DFT results

- C14H12N2O4 in P-1, +1.6% biaxial strain in the (001) plane: r2SCAN+rVV10 (remark: doubtful: the cell may not be fully relaxed) computed smallest direct gap 3.114 eV
- SrScAgSSe2 in Cmcm: PBEsol volume 22 Å³/atom
- B7AlAs2Sb6 in Pm, no. 6: mTASK computed smallest direct gap 0.356 eV
- HgZn2S2Te in P3m1, no. 156: r²SCAN lattice constant a 4.079 Å, lattice constant c 20.37 Å, density 5.917 g/cm³, mean distance to the nearest neighbour 2.438 Å
- Ag2Cr2SnS6 in C2, no. 5: PBEsol mean electron mass 0.80 m_e
- Pb2Hf2ZrO8 in C2/m, no. 12: r²SCAN energy of formation -3.0 eV/atom
- SrNiZnSi in R3m: PBEsol density of states within about 0.2 eV of the Fermi level 0.551 states/eV per atom, mean Fermi velocity 4.777 10⁵ m/s
- Hf3Zr3PtSb2 in P-62m, no. 189, (11-20) biaxial strain, ε = +0.5%: r²SCAN volume 22 Å³/atom
- NaBiZr2O6 in C2/m: PBEsol energy of formation -2.5 eV/atom
- Cs2HgPo2 in C2/m, no. 12: mTASK hole mass (harmonic mean over directions) 0.663 m_e
- Bi2TeO6 in Cmce, no. 64, pressurized to 9 GPa: r²SCAN volume 13 Å³/atom
- TiRu2MoN4 in P-3m1, no. 164, pressurized to 3 GPa: BLYP computed band gap 0.0 eV
- ZrPbTe4 in Cmc21, at 1.5 GPa: rev-vdW-DF2 computed band gap 0.0 eV
- In6Al3GaP10 in Pm, -4.5% biaxial strain in the (100) plane, other dimensions held: HSE06 mean electron mass 0.36 m_e
- MgLa3O in Pmmm, no. 47: HSE06 (remark: without LO-TO splitting) top optical phonon 307 cm-1
- RePd5Pb in P4/mmm, no. 123: r²SCAN density 12.71 g/cm³, mean distance to the nearest neighbour 2.747 Å, lattice constant c 8.033 Å, mean distance from the Pb site to its 8 nearest neighbours 2.858 Å